{"formula": "AuCuBr6", "sg": "P-3, trigonal", "xc": "PET-OMAD-S (machine-learned potential)", "aggregate shear-wave velocity VS [km/s]": 1.091, "Debye temperature from elastic constants [K]": 123.1}